| formula | space group | case | experiment | functional | remark | result |
|---|---|---|---|---|---|---|
| Pd | - | - | shear modulus 43 GPa (polycrystal, 298 K, coarse-grained, ultrasonic), Young's modulus 117 GPa (cold worked), C11 226.2 GPa (280 K), C12 176.04 GPa (single crystal, 300 K) | rVV10 | - | DOS within ~0.2 eV of EF 2.283 states/eV per atom; Fermi velocity averaged over the Fermi surface 2.672 10⁵ m/s; Hill shear modulus 40.14 GPa; Young's modulus (Voigt–Reuss–Hill average) 111.2 GPa; c11 190.1 GPa; c12 147.4 GPa |
| gamma′-Co3Ta | - | - | - | optB86b-vdW | - | DOS within ~0.2 eV of EF 0.953 states/eV per atom; Fermi velocity averaged over the Fermi surface 2.599 10⁵ m/s |
| cubic AlTi3C | #221 | -2.25% biaxial strain in the (001) plane, other dimensions held | - | DFT (PBEsol) | - | DOS within ~0.2 eV of EF 0.559 states/eV per atom; Drude plasma energy ħω_p averaged over directions 3.220 eV; in-plane Drude plasma frequency 3.114 eV; unscreened plasma frequency along c 3.422 eV; directionally averaged resistivity–mean free path product 15.50 10⁻¹⁶ Ω m²; basal-plane ρλ 16.45 10⁻¹⁶ Ω m² |
| cubic TlLiGe | #216 | - | - | vdW-DF-cx | - | DOS within ~0.2 eV of EF 0.135 states/eV per atom |
| cubic Laves phase W2Zr | - | -1% biaxial strain in the (110) plane | - | DFT (PBE) | - | DOS within ~0.2 eV of EF 0.456 states/eV per atom |
| cubic CdBa | #221 | - | - | DFT (LDA) | - | DOS within ~0.2 eV of EF 0.708 states/eV per atom; Fermi velocity averaged over the Fermi surface 6.338 10⁵ m/s |
| trigonal In3Pt2 | #164 | - | - | DFT (PBEsol) | - | DOS within ~0.2 eV of EF 0.225 states/eV per atom; Drude plasma energy ħω_p averaged over directions 5.234 eV; in-plane Drude plasma frequency 5.716 eV; unscreened plasma frequency along c 4.105 eV; directionally averaged resistivity–mean free path product 18.37 10⁻¹⁶ Ω m²; basal-plane ρλ 15.67 10⁻¹⁶ Ω m² |
| B2 CoAl | Pm-3m | - | Young's modulus 294 GPa (B2) | DFT (PBEsol) | - | DOS within ~0.2 eV of EF 0.409 states/eV per atom; Fermi velocity averaged over the Fermi surface 3.253 10⁵ m/s; Hill shear modulus 119.9 GPa; Young's modulus (Voigt–Reuss–Hill average) 298.8 GPa; c11 304.9 GPa; c12 141.4 GPa |
| rutile RhO2 | - | - | - | PBEsol+SOC | - | DOS within ~0.2 eV of EF 0.597 states/eV per atom |
| beta-WB | Cmcm | - | - | DFT (LDA) | - | DOS within ~0.2 eV of EF 0.398 states/eV per atom; Fermi velocity averaged over the Fermi surface 6.647 10⁵ m/s |
| trigonal TaNb2C3 | #164 | on the lattice of Hf2TaC3 | - | DFT (r2SCAN) | - | DOS within ~0.2 eV of EF 0.336 states/eV per atom; Drude plasma energy ħω_p averaged over directions 6.662 eV; in-plane Drude plasma frequency 6.730 eV; unscreened plasma frequency along c 6.523 eV; directionally averaged resistivity–mean free path product 8.630 10⁻¹⁶ Ω m²; basal-plane ρλ 8.448 10⁻¹⁶ Ω m² |
| bcc Rb | - | -1.6% biaxial strain in the (001) plane | - | DFT (LDA) | - | DOS within ~0.2 eV of EF 0.891 states/eV per atom; Fermi velocity averaged over the Fermi surface 7.059 10⁵ m/s |
| hexagonal AgLiGe | #194 | - | - | DFT (r2SCAN) | - | DOS within ~0.2 eV of EF 0.296 states/eV per atom; Hill shear modulus 20.97 GPa; Young's modulus (Voigt–Reuss–Hill average) 56.76 GPa; Drude plasma energy ħω_p averaged over directions 6.508 eV; in-plane Drude plasma frequency 5.865 eV; unscreened plasma frequency along c 7.633 eV |
| tetragonal Ru2W | #139 | - | - | r2SCAN+SOC | - | DOS within ~0.2 eV of EF 1.168 states/eV per atom; Fermi velocity averaged over the Fermi surface 4.182 10⁵ m/s |
| TiN | - | at 1.5 GPa | TiN (Fm-3m) at ambient pressure: plasma energy 7 eV | DFT (PBEsol) | - | DOS within ~0.2 eV of EF 0.401 states/eV per atom; Fermi velocity averaged over the Fermi surface 7.345 10⁵ m/s; Drude plasma energy ħω_p averaged over directions 7.947 eV; directionally averaged resistivity–mean free path product 5.942 10⁻¹⁶ Ω m² |
| A15 IrV3 | - | - | - | LAK | - | DOS within ~0.2 eV of EF 0.446 states/eV per atom |
| Cr3Si-type AuV3 | - | - | - | PW91 | - | DOS within ~0.2 eV of EF 1.817 states/eV per atom |
| tetragonal Ta2HfC3 | #139 | - | - | DFT (r2SCAN) | - | DOS within ~0.2 eV of EF 0.270 states/eV per atom |
| trigonal AlCu2Ru | #164 | on the lattice of AgCu2Al | - | DFT (r2SCAN) | - | DOS within ~0.2 eV of EF 0.876 states/eV per atom; Drude plasma energy ħω_p averaged over directions 5.338 eV; in-plane Drude plasma frequency 5.723 eV; unscreened plasma frequency along c 4.470 eV; directionally averaged resistivity–mean free path product 8.373 10⁻¹⁶ Ω m²; basal-plane ρλ 7.424 10⁻¹⁶ Ω m² |
| tetragonal Ti4CN2 | #139 | on the lattice of Hf4CN2 | - | optB88-vdW | - | DOS within ~0.2 eV of EF 0.772 states/eV per atom |
| cubic RuWSi | #216 | - | - | DFT (PBEsol) | doubtful | DOS within ~0.2 eV of EF 0.083 states/eV per atom |
| hcp Sc | - | at 4 GPa | - | DFT (PBE) | - | DOS within ~0.2 eV of EF 1.793 states/eV per atom; Fermi velocity averaged over the Fermi surface 2.636 10⁵ m/s |
| Pt | - | -2.4% uniaxial strain along [110], other dimensions held | unstrained Pt (Fm-3m): plasma energy 5.1 eV | DFT (PBEsol) | - | DOS within ~0.2 eV of EF 1.701 states/eV per atom; Fermi velocity averaged over the Fermi surface 4.525 10⁵ m/s; Drude plasma energy ħω_p averaged over directions 9.137 eV; directionally averaged resistivity–mean free path product 3.427 10⁻¹⁶ Ω m²; energy relative to the unstrained structure 11.17 meV/atom; σ (uniaxial, tension positive) -10.83 GPa |
| rocksalt ScAs | - | - | - | DFT (PBEsol) | - | DOS within ~0.2 eV of EF 0.139 states/eV per atom; Hill shear modulus 57.94 GPa; Young's modulus (Voigt–Reuss–Hill average) 143.9 GPa; c11 214.9 GPa; c12 32.11 GPa; c44 42.35 GPa |